formula, case, functional, remark, apparent barrier (transition state vs. separated reactants) [eV], activation energy Ea referenced to the adsorbed state [eV]
amorphous SiO₂ surface bearing 4.1 OH groups per nm², "reaction MoF6 → MoF5* + F* at a full inhibitor layer of acetylacetone (enol) (bound by Hacac → C5H7O2* + H*; 0.7 per nm²), cell footprint 1.45 nm²", r²SCAN+rVV10, "not checked against measurements; from a constrained structure, not a true saddle; one patch of a glass that a learned potential made; the slab has a lower form", 0.00, 0.74